CdI2-type magnesium bromide was studied in r²SCAN+rVV10, where its volume equals 26.4 Å³/atom.
Within r²SCAN, Sr2BiGaO6 [P21/c, no. 14] is found to have an electronic permittivity by r2SCAN of 5.12.
Within r²SCAN, CaNd8S9F8 [I4mm, no. 107] is found to have an energy of formation of -3.26 eV/atom.
Within VASP (PBEsol with hybrid band edges), Nb-doped WS2 (10^17.6 cm⁻³) grown at 700 °C with an anion share of 0.6 (remark: in holes, at the solubility limit) is found to have a log10 of the doping limit per cm³ of 19.36.